First-principles data

We ran LDA on tetragonal Mg₂PdAl (P4/mmm, #123) (uniaxially strained by -1.2% along [100]) and found that its volume is 16.4 Å³/atom.